Within r2SCAN+rVV10, monoclinic C₁₀H₁₀O₂S₂ (C2/c, #15) (-1.5% biaxial strain in the (010) plane) is found to have an electron effective mass of 2.39 electron masses.
Within TASK, SrPbBi4O8 (Cm) is found to have an electron effective mass of 0.52 electron masses.
monoclinic ruthenium(VIII) oxide (C2/c, #15) (-3% biaxial strain in the (100) plane, other dimensions held) was studied in r2SCAN+D3(BJ), where its electron effective mass equals 2.27 electron masses.
Within DFT (PBEsol), orthorhombic NaMg₃CdP₃ (Pmm2, #25) is found to have an electron effective mass of 0.40 electron masses.
Sr2AlNbO6 (Fm-3m) (+2.25% biaxial strain in the (111) plane) was studied in DFT-LDA (remark: doubtful: the result may have an error that comes from the set-up or the analysis), where its electron effective mass equals 0.88 electron masses.
Within MVS, NaClF6 (R-3) (remark: doubtful) is found to have an electron effective mass of 1.98 electron masses.
Within DFT (PBEsol), Pb6CdSe7 (I4/mmm) is found to have an electron effective mass of 0.14 electron masses.
Within r2SCAN+D3(BJ), rhombohedral gallium(II) sulfide (R3̄m, #166) (+2% biaxial strain in the (10-10) plane, other dimensions held) (remark: doubtful) is found to have an electron effective mass of 0.22 electron masses.
Within HISS, monoclinic C₄H₁₄F₂CoN₂O₆ (P2₁/c, #14) is found to have an electron effective mass of 3.88 electron masses.
Within r2SCAN+D3(BJ)-ATM, C13H10N4O5 (C2) (-3% biaxial strain in the (010) plane) (remark: doubtful) is found to have an electron effective mass of 3.46 electron masses.
monoclinic ordered ZnAl₁.₅Ga₀.₅Te₄ (C2, #5) was studied in r2SCAN meta-GGA, where its electron effective mass equals 0.37 electron masses.
Within DFT-LDA, monoclinic C₁₄H₂₄Sn₂ (C2/m, #12) (remark: doubtful) is found to have an electron effective mass of 1.84 electron masses.